Simulation summary

Q: What does rev-vdW-DF2//r²SCAN+rVV10 give for the etch step (*C)2CH2 → the surface without it + CH2(g) (CH2 leaving; once the site has reacted with 1 H2) on diamond(111) surface with a full monolayer of H, one per top C atom (A_cell = 0.88 nm²) (remark: r2SCAN+rVV10 missed its lab check on desorption; the path was followed in a higher electronic state)?
A: The desorption energy of the gas-phase product is 0.22 eV.

Task: estimate the RPBE//r²SCAN+rVV10 result for the etch step (*N)2SiF2 + HF(g) + NH3(g) → (*N)SiF3 + *NH + NH3(g) (HF breaking the Si-N back bond, with NH3 as the proton's relay; once the site has reacted with 1 HF; the site also has a dative bond to *NH2) on β-Si3N4(0001) terminated with 6.0 NH2/nm² and 6.0 NH/nm² (1.50 nm² slab cell) (remark: not checked against measurements; a better way to the gas may need less).
Answer: desorption energy (E_des) of the gas-phase product 0.06 eV

Q: What does HSE06-D3(BJ)//r²SCAN+rVV10 with a ωB97M-V cluster correction give for the etch step (*O)2SiF2 + HF(g) + H2O(g) → (*O)SiF3 + *OH + H2O(g) (HF breaking the Si-O back bond, with H2O as the proton's relay; once the site has reacted with 1 HF) on α-quartz SiO2(10-10) at 7.6 vicinal silanol groups/nm² (A_cell = 1.31 nm²) (remark: not checked against measurements; a better way to the gas may need less)?
A: The desorption energy of the gas-phase product is -0.01 eV.

Q: What does r²SCAN+rVV10 give for the reaction O-H* + O-Ti(NMe2)3* → (O)2Ti(NMe2)2* + HNMe2 (later ligand exchange; following O-H* + Ti(NMe2)4 → O-Ti(NMe2)3* + HNMe2; the grafted Ti is bonded to one O and one OH of the surface) on hydroxylated hexagonal-phase La2O3 (0001) (OH coverage = 10.0 nm⁻²) (in-plane supercell area 1.20 nm²) (remark: not checked against measurements; includes a rearrangement after desorption; other bonds change too)?
A: The E_des of the gaseous product is 0.00 eV.